Simulation summary

## orthorhombic NbOF3 (niobium oxide trifluoride) in Cmcm
DFT-r2SCAN results
optical permittivity ε_opt: 3.42

## trigonal Ga7Zn2Pd4Li5 in P-3m1
DFT-r2SCAN results
G: 31 GPa
Young modulus: 83 GPa

## orthorhombic Cs2Se3S2 in Cmc21
r2SCAN+rVV10 results
volume per atom: 32 Å³ per atom

## KMnTe2 in I-4m2
r2SCAN+rVV10 results
net spin moment: 1.0 μB/atom